Computed values

With r2SCAN+rVV10, we obtain for La₆Bi₃SbTe₂ in #12 a C44 of 61.2 GPa, a C55 of 25.1 GPa, a C66 of 21.0 GPa, a C15 of 18.5 GPa, a C25 of -9.8 GPa and a C35 of -7.9 GPa. Calculations on Mg₈PdGa₂ in #12 with r²SCAN yield a C11 of 89.6 GPa, a C12 of 24.0 GPa, a C13 of 28.1 GPa, a C22 of 101 GPa, a C23 of 36.8 GPa and a C33 of 95.2 GPa. Calculations on C₄H₂CsN₃O₄ in #14 with r2SCAN+rVV10 yield a C46 of 10.3 GPa. With r2SCAN+U, we obtain for Ge₂VO₆ in #14 a C46 of 6.7 GPa. Calculations on Ca2Ni2Zn3 in C2/m with r²SCAN yield a C46 of 5.2 GPa. With r²SCAN, we obtain for Ag2SeS in Cm (remark: elastically unstable) a C44 of 8.9 GPa, a C55 of 15.5 GPa, a C66 of -6.3 GPa, a C15 of -1.5 GPa, a C25 of 12.1 GPa and a C35 of 9.4 GPa. With r²SCAN, we obtain for NiMnPdS₄ in #74 a C11 of 139 GPa, a C12 of 70.3 GPa, a C13 of 74.5 GPa, a C22 of 150 GPa, a C23 of 83.6 GPa and a C33 of 139 GPa. With r²SCAN, we obtain for CaAu₂Sn in #194 a C11 of 115 GPa, a C12 of 69.9 GPa, a C13 of 53.5 GPa, a C33 of 93.1 GPa and a C44 of 30.2 GPa. Calculations on CoSbTe in #10 with r²SCAN yield a C11 of 159 GPa, a C12 of 76.7 GPa, a C13 of 45.3 GPa, a C22 of 164 GPa, a C23 of 38.2 GPa and a C33 of 221 GPa. Calculations on PbO₂ in #11 with r2SCAN+rVV10 yield a C46 of 1.1 GPa. With r²SCAN, we obtain for V₂ZnAl in #123 (remark: elastically unstable) a C11 of 107 GPa, a C12 of 153 GPa, a C13 of 83.0 GPa, a C33 of 233 GPa, a C44 of 125 GPa and a C66 of 119 GPa. Calculations on In₂Te₃ in #12 with r2SCAN+rVV10 yield a C46 of 2.2 GPa.